Calculated properties

BH2Cl adsorbate on Mo(111) / optB88-vdW//rev-vdW-DF2 (remark: the same calculation in rev-vdW-DF2 missed its lab check on binding energies; some starts fell apart, so it may be short-lived) / G_ads (harmonic), 10 Pa, 200 °C: -1.27 eV / G_ads (harmonic), 10 Pa, 300 °C: -1.01 eV / G_ads (harmonic), 10 Pa, 400 °C: -0.76 eV
Ru(Me-amd)2(CO)2 adsorbed on Ru(10-15), Me-amd: N,N'-dimethylacetamidinate / RPBE//rev-vdW-DF2 (remark: the same calculation in rev-vdW-DF2 missed its lab check on binding energies; some starts fell apart, so it may be short-lived) / G_ads (harmonic), 10 Pa, 200 °C: 0.15 eV / G_ads (harmonic), 10 Pa, 300 °C: 0.58 eV / G_ads (harmonic), 10 Pa, 400 °C: 1.01 eV